Calculated properties

* Ba2 O6 Pd1 Ti1 (Fm-3m, #225): DFT (LDA) cell volume per atom 12 Å³ per atom
* Cu2 Ga3 Sc1 (P6/mmm, #191): hybrid DFT (HSE06) (remark: without LO-TO splitting) highest optical phonon frequency at Γ 308 cm^-1